DFT results

SrNi2P2 (I4/mmm)
functional: DFT-r2SCAN
net spin moment: 0.0 μB/atom